Calculated properties

| Crystal | Case | Theory | Shortest bond from adsorbate C to surface Ru [Å] | Shortest bond from adsorbate H to surface Ru [Å] | Longest C-H bond length within the adsorbate [Å] | C-C bond length within the adsorbate [Å] |
|---|---|---|---|---|---|---|
| C2H5 on the DMBD-covered Ru(0001) surface (1.3 DMBD nm⁻²) | 1.59 nm² cell, dmbd: 2,3-dimethylbutadiene | rev-vdW-DF2 | 2.18 | 1.97 | 1.16 | 1.54 |